- Rh(CH3CH(CH2)CH3)Cl2 adsorbed on the Al/Rh-terminated RhAl(110) surface: rev-vdW-DF2 minimum bond length from adsorbed-species rhodium to surface aluminum 2.41 Å, shortest bond between an Rh atom of the adsorbate and an Rh atom of the surface 2.90 Å, minimum bond length from adsorbed-species chlorine to surface rhodium 2.42 Å, Rh–C bond length in the adsorbate 2.11 Å, maximum C-C bond length within the adsorbate 1.54 Å, longest Rh-Cl bond length in the adsorbate 2.39 Å